With transition-state theory on rev-vdW-DF2//r2SCAN+rVV10, we obtain for trimethylgallium adsorbed on bare TiN(100) (1.16 nm² cell, gas at 10 Pa) (remark: not checked against measurements) a log10 of the equilibrium fractional coverage by the intact molecule at 250 °C, ignoring reactions of -3.8.
With transition-state theory on rev-vdW-DF2//r2SCAN+rVV10, we obtain for Mo(CO)6 adsorbed on a full inhibitor layer of butylphosphonic acid (bound by BuPO3H2 + OH* → PC4H10O3* + H2O; 3.4 per nm²), less one molecule per cell, on amorphous SiO₂ surface with an OH density of 4.1 nm⁻² (1.45 nm² cell, gas at 10 Pa) (remark: not checked against measurements; one patch of a glass that a learned potential made; the slab has a lower form; with estimated vibrations) a log10 of the equilibrium fractional coverage by the intact molecule at 250 °C, ignoring reactions of -6.0.
With transition-state theory on r2SCAN+rVV10, we obtain for H2 adsorbed on amorphous Al2O3 with 7.2 OH per nm², carrying the product of MoCl5 → MoCl4* + Cl* (with one of the surface's O pulled off it and onto the Mo in the product's settled form, so that the unit has no bond to the surface) (1.11 nm² cell, gas at 10 Pa) (remark: not checked against measurements; one patch of a glass that a learned potential made; the precursor's own reaction is doubtful; the slab has a lower form) a log10 of the equilibrium fractional coverage by the intact molecule at 250 °C, ignoring reactions of -7.0.
With transition-state theory on r2SCAN+rVV10, we obtain for tetrakis(dimethylamido)hafnium adsorbed on a full inhibitor layer of 2,2,6,6-tetramethyl-3,5-heptanedione (enol) (bound by Hthd → C11H19O2* + ½ H2; 1.3 per nm²) on clean Cu(111) surface (1.48 nm² cell, gas at 10 Pa) (remark: not checked against measurements; the inhibitors move aside, over an unknown barrier; with estimated vibrations) a log10 of the equilibrium fractional coverage by the intact molecule at 250 °C, ignoring reactions of -6.3.
Calculations on bis(ethylcyclopentadienyl)ruthenium adsorbed on a full inhibitor layer of 2,2,6,6-tetramethyl-3,5-heptanedione (enol) (bound by Hthd + NH2* → C11H19O2* + NH3; 1.7 per nm²), less one molecule per cell, on a-Si₃N₄ with 4.3 NH₂/nm² and 4.3 NH/nm² (1.16 nm² cell, gas at 10 Pa) with transition-state theory on ωB97M-V//r2SCAN+rVV10 (remark: not checked against measurements; crowded by its periodic images; one patch of a glass that a learned potential made; the reference layer relaxed to a lower form; the slab has a lower form; with estimated vibrations) yield a log10 of the equilibrium fractional coverage by the intact molecule at 250 °C, ignoring reactions of -3.5.
With transition-state theory on r2SCAN+rVV10, we obtain for methoxo(methyl)bis(methylcyclopentadienyl)hafnium adsorbed on a full inhibitor layer of bis(dimethylamino)dimethylsilane (bound by SiMe2(NMe2)2 + H* → SiC4H12N* + C2H7N; 1.7 per nm²) on amorphous HfO₂ surface with an OH density of 6.7 nm⁻² (1.19 nm² cell, gas at 10 Pa) (remark: not checked against measurements; one patch of a glass that a learned potential made; with estimated vibrations) a log10 of the equilibrium fractional coverage by the intact molecule at 250 °C, ignoring reactions of -9.0.
With transition-state theory on optB88-vdW//r2SCAN+rVV10, we obtain for HfCl4 adsorbed on a full inhibitor layer of 3-hexyne (bound by hexyne → C6H9* + ½ H2; 3.0 per nm²), less one molecule per cell, on clean Pt(111) surface (1.67 nm² cell, gas at 10 Pa) (remark: not checked against measurements; with estimated vibrations) a log10 of the equilibrium fractional coverage by the intact molecule at 250 °C, ignoring reactions of -2.0.
Calculations on TiI4 adsorbed on 2×1-reconstructed Si(100) with both atoms of each dimer terminated by one H apiece (1.18 nm² cell, gas at 10 Pa) with transition-state theory on rev-vdW-DF2//r2SCAN+rVV10 (remark: not checked against measurements) yield a log10 of the equilibrium fractional coverage by the intact molecule at 250 °C, ignoring reactions of -9.9.
Calculations on bis(cyclopentadienyl)ruthenium adsorbed on clean Ru(0001) surface (1.01 nm² cell, gas at 10 Pa) with transition-state theory on optB88-vdW//r2SCAN+rVV10 (remark: not checked against measurements; crowded by its periodic images; the adsorbed molecule has a nearly broken bond) yield a log10 of the equilibrium fractional coverage by the intact molecule at 250 °C, ignoring reactions of 0.0.
Calculations on (dimethylamino)trimethylsilane adsorbed on bare Co(0001) (0.84 nm² cell, gas at 10 Pa) with transition-state theory on rev-vdW-DF2//r2SCAN+rVV10 (remark: this method missed its lab check on desorption) yield a log10 of the equilibrium fractional coverage by the intact molecule at 250 °C, ignoring reactions of -6.7.
Calculations on Mo(CO)6 adsorbed on a full inhibitor layer of butyl(dimethylamino)dimethylsilane (bound by SiMe2(nBu)(NMe2) → SiC8H20N* + ½ H2; 2.0 per nm²), less one molecule per cell, on clean Mo(110) surface (1.54 nm² cell, gas at 10 Pa) with transition-state theory on r2SCAN+rVV10 (remark: not checked against measurements; with estimated vibrations) yield a log10 of the equilibrium fractional coverage by the intact molecule at 250 °C, ignoring reactions of -10.3.
Calculations on H2O adsorbed on a full inhibitor layer of butanethiol (bound by BuSH + OH* → C4H9S* + H2O; 3.0 per nm²) on hydroxylated monoclinic ZrO2(-111), with 4.5 bridging OH per nm² (1.33 nm² cell, gas at 10 Pa) with transition-state theory on rev-vdW-DF2//r2SCAN+rVV10 (remark: r2SCAN+rVV10 missed its lab check on layers' densities and losses) yield a log10 of the equilibrium fractional coverage by the intact molecule at 250 °C, ignoring reactions of -4.9.
Calculations on (tert-butylimido)tris(dimethylamido)tantalum adsorbed on a full inhibitor layer of (dimethylamino)trimethylsilane (bound by SiMe3(NMe2) → SiC5H14N* + ½ H2; 2.0 per nm²) on clean W(110) surface (1.48 nm² cell, gas at 10 Pa) with transition-state theory on optB88-vdW//r2SCAN+rVV10 (remark: not checked against measurements; with estimated vibrations) yield a log10 of the equilibrium fractional coverage by the intact molecule at 250 °C, ignoring reactions of -7.4.
Calculations on tricarbonyl(trimethylenemethane)ruthenium adsorbed on a full inhibitor layer of aniline (bound by aniline + OH* → C6H6N* + H2O; 2.7 per nm²) on amorphous TiO₂ surface with an OH density of 4.1 nm⁻² (1.46 nm² cell, gas at 10 Pa) with transition-state theory on HSE06-D3(BJ)//r2SCAN+rVV10 (remark: not checked against measurements; one patch of a glass that a learned potential made; with estimated vibrations) yield a log10 of the equilibrium fractional coverage by the intact molecule at 250 °C, ignoring reactions of -5.1.
With transition-state theory on HSE06-D3(BJ)//r2SCAN+rVV10, we obtain for MoCl5 adsorbed on a full inhibitor layer of aniline (bound by aniline + OH* → C6H6N* + H2O; 4.2 per nm²) on Cu₂O(100) with 5.6 bridging OH/nm² (model of native copper oxide) (1.43 nm² cell, gas at 10 Pa) (remark: not checked against measurements; its electronic state is in doubt; the adsorbed precursor is ionized, so this holds only at about one per cell; with estimated vibrations) a log10 of the equilibrium fractional coverage by the intact molecule at 400 °C, ignoring reactions of -7.6.
Calculations on MoO2Cl2 adsorbed on a full inhibitor layer of aniline (bound by aniline + OH* → C6H6N* + H2O; 3.9 per nm²), less one molecule per cell, on amorphous Ta₂O₅ surface with an OH density of 4.7 nm⁻² (1.27 nm² cell, gas at 10 Pa) with transition-state theory on r2SCAN+rVV10 (remark: not checked against measurements; one patch of a glass that a learned potential made; the slab has a lower form; with estimated vibrations) yield a log10 of the equilibrium fractional coverage by the intact molecule at 400 °C, ignoring reactions of -8.8.